Calculations on In3S4 in Fd-3m with PET-MAD-S 1.6 (machine-learned potential) yield a polycrystalline longitudinal sound velocity of 4.247 km s⁻¹, a v_t (polycrystal) of 1.902 km s⁻¹ and a θ_D from elastic constants of 221.1 K.